Calculated properties

Calculations on K$_2$HgI$_4$ [P2$_1$] with r2SCAN+rVV10 yield a bulk modulus B$_0$ of 12 GPa.